At the LAK on r2SCAN geometries level, a Ga atom (bonded to 4 O; 3.64 Å from the defect) at interstitial H (charge +1; as a hydroxyl; nearest metals Zn at 2.5 Å, Ga at 2.5 Å, Zn at 2.6 Å, Zn at 2.9 Å and Zn at 3.1 Å) in a-GaZnO (Ga:Zn = 1:2) (remark: such values missed their lab check; a learned potential made the glass) shows a quadrupole coupling C_Q of ⁷¹Ga of -9.4 MHz.

According to rev-vdW-DF2, an ordered monolayer of the carboxylic acid C13H23F3O2 (R-COOH → RCOO* + ½ H2, R = 12,12,12-trifluorododecyl) on bare NiAl(110) (2.89 molecules per nm², 1 per cell) (remark: this kind of calculation missed its lab check; such tilts were far too large) has a tilt of the tails from the surface normal of 58 degrees.

At the harmonic transition-state theory on RPBE//rev-vdW-DF2 level, the reaction SiH3Cl* → SiH2Cl* + H* on Si-terminated MnP-type RhSi(011) (axes b < a < c) precovered with 12.6 Si per nm² (1.58 nm² cell) (remark: the search may have missed a lower arrangement of the layer) shows a log10 of the backward rate constant in s⁻¹ (300 °C, per site at unit coverages) of 2.6 and a log10 of the reaction probability per collision from the gas (300 °C) of -8.6.

At the r2SCAN meta-GGA level, zinc replacing aluminum (Zn_Al) in Mo-Al compound Mo3Al (No. 223) shows a Bader charge of Zn of -0.28 e, a magnetic moment of Zn of 0 μB, a relaxation volume of -0.9 Å³ and a shortest Zn-Mo distance of 2.76 Å.

At the optB88-vdW//rev-vdW-DF2 level, Ir(C2H4)2Cp adsorbed on Ir(211) precovered with 7.7 CO per nm² (surface cell area 1.82 nm²) (remark: the same calculation in rev-vdW-DF2 missed its lab check on clean surfaces) shows a formation energy (against Ir(C2H4)2Cp(g)) of -1.74 eV.

At the r2SCAN+rVV10 level, the reaction O-Ge(OMe)3* + Te(SiMe3)2 → O-Ge(OMe)2(Te(SiMe3))* + SiMe3(OMe) (ligand swap with a co-reactant; following O-H* + Ge(OMe)4 → O-Ge(OMe)3* + MeOH; the grafted Ge is bonded to one O of the surface) on hydroxylated α-cristobalite SiO2(101) (single silanols, 4.9 OH/nm²) (1.63 nm² supercell) shows a highest occupied level of the slab (before the step, relative to vacuum) of -7.39 eV, a lowest unoccupied level of the slab (before the step, relative to vacuum) of -1.45 eV and a change in the cell's outward dipole (at the transition state, from the surface before the step) of 0.36 e Å.

According to rev-vdW-DF2, the band of the rock of CH3 bonded to three Ru (4 modes per cell) at the reacting site before the step AlMe2* → AlMe* + Me* (earlier: AlMe3 monomer dissociates at its bond to Me) on uncovered (0001) face of ruthenium (cell area 1.0 nm²) (remark: such values missed their lab check in r2SCAN+rVV10; one Me had left the Al atom beforehand, which the equation doesn't show; other bonds also changed, which the equation doesn't show) has a harmonic wavenumber (intensity-weighted mean) of 438 cm-1.

At the r2SCAN meta-GGA level, interstitial W at the Frank partial of vacancy type in Si (No. 227) (Burgers vector 1/3⟨111⟩, line along ⟨110⟩, fault plane (111), core structure: 5/7 ring, with every atom fourfold, one defect per 15.4 Å of line) shows a distance from W to its nearest atom (in the bulk, charge 0) of 2.44 Å, a Löwdin charge of W (in the bulk, charge 0) of 0.04 e and a relaxation volume (in the bulk, charge 0) of 2.5 Å³.